{"compound": "low-cristobalite SiO2(101) (single-silanol coverage: 4.9 nm⁻²)", "system": "band of the symmetric C-H stretch of CH3 bonded to O (3 modes per cell) at the reacting site before the step O-Hf(OMe)3* → O-HfH(OMe)2* + H2C=O (earlier: Hf(OMe)4 monomer binds at O-H and loses OMe as MeOH), slab model with a cell area of 1.6 nm²", "method": "r2SCAN+rVV10", "remark": "such values missed their lab check in r2SCAN+rVV10", "ω_harm (lowest mode of the band) [cm^-1]": 2985, "position of the band's highest-lying mode in the harmonic approximation [cm^-1]": 2991}